Simulation summary

When the asymmetric 37° grain boundary (-3 1 5)/(7 -3 -8) in L10 TiAl is calculated with r2SCAN (remark: not checked against measurements; sensitive to the k-points), the GBE is 1.34 J m⁻².
We ran RPBE on hcp-Ti symmetric tilt GB, GB plane (30-31), tilt axis [1-210] (remark: the same calculation in r2SCAN missed its lab check; may depend on the cell's size) and found that its grain boundary formation energy is 0.589 J m⁻².
We ran r2SCAN on hcp Hf (30-34)[1-210] symmetric tilt boundary (remark: this method missed its lab check) and found that its GBE is 0.798 J m⁻² and its interfacial excess volume per unit area is 0.09 Å.